Q: What does optB86b-vdW give for a neutral missing lead atom (next to 5 Se and 1 Te) in Pb5CdSe3Te3 (P1, no. 1) (simulation box of 24 atoms)?
A: The calculated largest gap near EF is 0.859 eV and the calculated occupied-unoccupied gap is 0.000 eV.

Task: estimate the r2SCAN+SOC result for IrPdZnSn (100) (I-4m2, no. 119) (8.3 Å thin film) (remark: doubtful: it includes the strain energy of another functional's geometry).
Answer: surface energy γ 1.25 J m-2

Task: estimate the PET-OMat-S (machine-learned potential) result for NbMoN (P4/nmm, no. 129).
Answer: arithmetic mean of the Voigt and Reuss shear moduli 141.3 GPa, Young's modulus (Voigt–Reuss–Hill average) 362.6 GPa, elastic modulus C11 456.5 GPa, elastic modulus C12 229.9 GPa, elastic modulus C13 162.9 GPa and elastic modulus C33 491.0 GPa

Q: What does PBEsol give for indium replacing zinc (next to 6 Cu, 2 Pd and 4 Zn) in PdCu5Zn6 (C2/m, no. 12) (1 in every 18 substituted)?
A: The a-axis lattice constant is 4.017 Å, the b-axis lattice constant is 12.09 Å, the unit-cell edge length c is 6.331 Å, the average distance from the dopant site to its 12 nearest neighbors is 2.748 Å and the relative change in mean atomic volume is 1.758 %.

Task: estimate the TASK result for a neutral missing arsenic atom (8-fold site) in Sr2CdAs2 (Cmc21, no. 36) (simulation box of 30 atoms).
Answer: net spin magnetization integrated over the cell 0.994 μB and largest on-site spin moment 0.112 μB

Q: What does r2SCAN+rVV10 give for PbCdOCl2 (010) (P21/c, no. 14) (6.0 Å thin film)?
A: The VBM depth below vacuum is 7.07 eV.

Q: What does PBEsol give for Mg3ZrAu2 (110) (Pmc21, no. 26) (8.1 Å thin film)?
A: The electron work function is 3.71 eV.

Q: What does MACE-MPA-0 (machine-learned potential) give for the (001) surface of Cs5AuBr4 (I4/mmm) (18.0 Å film)?
A: The surface energy γ is 0.08 J m-2.

Task: estimate the r2SCAN result for Mg5Ni (P-62m, no. 189).
Answer: a-axis lattice constant 5.251 Å and unit-cell edge length c 4.759 Å

Task: estimate the r2SCAN+SOC result for a neutral calcium-on-indium antisite (10-fold site) in CaCu4In8 (C2/m, no. 12) (supercell size: 26 atoms, reference: pure elements) (remark: doubtful: it includes the strain energy of another functional's geometry).
Answer: defect formation energy -0.46 eV

Q: What does PET-OMAD-S (machine-learned potential) give for TiRh2Al3 (P4/mmm, no. 123)?
A: The arithmetic mean of the Voigt and Reuss shear moduli is 85.80 GPa, the Young's modulus (Voigt–Reuss–Hill average) is 216.5 GPa, the elastic modulus C11 is 266.2 GPa, the elastic modulus C12 is 91.49 GPa, the elastic modulus C13 is 112.3 GPa and the elastic modulus C33 is 203.2 GPa.

Q: What does optB88-vdW give for the (010) surface of IrPdSi2 (P21/m) (10.5 Å film)?
A: The average DOS within approximately ±0.2 eV of the Fermi level is 0.377 states/eV per atom.

Q: What does AM05 give for CaCrMnP2 (I-4m2, no. 119)?
A: The average DOS within approximately ±0.4 eV of the Fermi level is 0.720 states/eV per atom, the spin polarisation in the vicinity of the Fermi level is -2.30 % and the largest on-site spin moment is 1.501 μB.

Q: What does PET-OMat-S (machine-learned potential) give for Zr2CrTiMn2 (Cmcm, no. 63)?
A: The ΘD (elastic) is 300.9 K.

Q: What does TM give for La3P2S (11-20) (P-3m1, no. 164) (6.3 Å thin film) (remark: doubtful: it includes the strain energy of another functional's geometry)?
A: The surface energy γ is 1.39 J m-2.

Task: estimate the PBEsol result for Ba2SnTiO6 (Fm-3m, no. 225).
Answer: E_form -2.81 eV per atom

Q: What does LDA give for a sheet of SnAs (R3m, no. 160) (2L)?
A: The VBM depth below vacuum is 4.84 eV.

Task: estimate the r2SCAN+rVV10 result for the (100) surface of YCuBC (P4/nmm) (8.9 Å film).
Answer: electron work function 3.77 eV

Q: What does HSE06 give for a neutral germanium-on-tin antisite (2-fold site) in Sn2Ge2STe3 (Pm, no. 6) (supercell size: 32 atoms, reference: pure elements) (remark: doubtful: it includes the strain energy of another functional's geometry)?
A: The defect formation energy is 0.58 eV.

Q: What does PBEsol+DMFT give for VMnCoSi (F-43m, no. 216)?
A: The largest long-lived d-shell local moment in the paramagnetic state is 0.474 μB, the largest instantaneous d-shell magnetic moment is 1.813 μB and the quasi-particle mass in units of the bare band mass is 1.607.

Q: What does r2SCAN give for a (001) film of MnBiSe2Br (≈13 Å thick, Bi → In substitution at the outermost Bi sites)?
A: The electron work function is 5.21 eV.

Task: estimate the optB86b-vdW result for a (001) film of TiNiCu2 (about 10 Å thick ({001} on the underlying tetragonal axes), with Co for the outermost Cu).
Answer: electron work function 4.55 eV

Task: estimate the HSE06 result for Rh3CuGa4 (100) (I4/mmm, no. 139) (10.1 Å thin film).
Answer: calculated band-gap energy 0.00 eV

Task: estimate the r2SCAN result for the (110) surface of Fe2Ni3Cu (P4/mmm) (5.3 Å film).
Answer: electron work function 4.64 eV

Task: estimate the SOGGA result for Ag2ZnF5 (010) (Cmcm, no. 63) (10.8 Å thin film).
Answer: average DOS within approximately ±0.2 eV of the Fermi level 0.498 states/eV per atom

Task: estimate the r2SCAN+D3(BJ) result for PtNiS4 (P-1).
Answer: a-axis lattice constant 3.467 Å, b-axis lattice constant 5.968 Å, unit-cell edge length c 6.009 Å, density ρ 6.210 g/cm3, average nearest-neighbor distance 2.288 Å and average distance between Ni and its 6 nearest neighbours 2.280 Å

Task: estimate the PBEsol result for the (110) surface of Fe5CoPt4 (Pmmm) (4.3 Å film).
Answer: electron work function 4.92 eV

Q: What does r2SCAN give for Co substituting for Fe (next to 4 Fe and 4 Ge) in Fe3Ge (Fm-3m) (1 in 24)?
A: The substitutional energy is -0.47 eV.

Task: estimate the PBEsol result for Sr2SO5 (C2, no. 5).
Answer: ⟨ε∞⟩ 3.577 and n_avg (long-wavelength limit, mean over directions) 1.891

Task: estimate the HSE06 result for PtTeSe3S (P1, no. 1) (remark: doubtful: it includes the strain energy of another functional's geometry).
Answer: ΔE_mix vs. C2/m PtTeSe4 and C2/m PtTeS4 1.184 meV atom⁻¹

Task: estimate the N12 result for the (0001) surface of La3Co3Sb (P63/m) (10.6 Å film).
Answer: magnetic moment 0.00 Bohr magnetons per atom

Task: estimate the LDA result for the (001) surface of lapieite (CuNiSbS3) (12.1 Å thin film).
Answer: VBM depth below vacuum 5.07 eV